DFT results

formula; symmetry; theory; shortest Cu–neighbor distance in the first coordination shell [Å]; first-shell Cu bond distance (max.) [Å]
Cu2SiSe3; Cc, monoclinic; r2SCAN meta-GGA; 2.385; 2.461
Ba2La2Cu2Se3S3; Pm, monoclinic; HSE06 hybrid DFT; 2.340; 2.871
Ba2FeCu3Ga10; Cm, monoclinic; r2SCAN meta-GGA; 2.349; 2.619